DFT results

We ran MACE-MPA-0 (machine-learned potential) on Ga3InN3As in P3m1 (remark: doubtful: the cell is unstable against strain in DFT) and found that its shear modulus (VRH average) is 19.77 GPa, its VRH Young's modulus is 50.82 GPa, its c11 is 162.6 GPa, its c12 is 68.84 GPa, its c13 is 6.17 GPa and its c33 is 24.82 GPa.